First-principles data

Task: estimate the r²SCAN+rVV10 result for Cu2Th (P6/mmm, hexagonal).
Answer: density of states within about 0.4 eV of the Fermi level 0.652 states/eV per atom

Task: estimate the GGA-PBE result for hexagonal NiS.
Answer: density of states within about 0.4 eV of the Fermi level 0.706 states/eV per atom

Q: What does PBE+D3 give for SbGaSe2Te (R3m, rhombohedral)?
A: The density of states within about 0.4 eV of the Fermi level is 0.187 states/eV per atom.

Q: What does GGA-PBE give for a neutral germanium-site vacancy in Ti4Si3Ge (Fmmm, orthorhombic) (32-atom simulation cell)?
A: The density of states within about 0.4 eV of the Fermi level is 0.727 states/eV per atom.

Q: What does GGA-PBE give for TaNbC2 (R-3m)?
A: The density of states within about 0.4 eV of the Fermi level is 0.345 states/eV per atom.

Q: What does revPBE give for MoSiC2 (P3m1, trigonal)?
A: The density of states within about 0.4 eV of the Fermi level is 0.393 states/eV per atom.

Task: estimate the GFN1-xTB (tight binding) result for Ge5Si3C4 (Pm, monoclinic).
Answer: density of states within about 0.4 eV of the Fermi level 0.066 states/eV per atom, shear modulus (Hill average) 59.90 GPa and Young's modulus (Hill average) 151.9 GPa

Task: estimate the optB88-vdW result for tantalum replacing zirconium (site 2 of 2) in MoZr2HfB8 (Pmmm, orthorhombic) (doped with 25% tantalum).
Answer: density of states within about 0.4 eV of the Fermi level 0.257 states/eV per atom